Computed values

## Nd2YIn3O9 (space group P63cm, no. 185)
r²SCAN+rVV10 results
remark: 4f moments left out
magnetic moment: 0.00 μB/atom

## InSe3 (space group P1)
r²SCAN+rVV10 results
magnetic moment: 0.00 μB/atom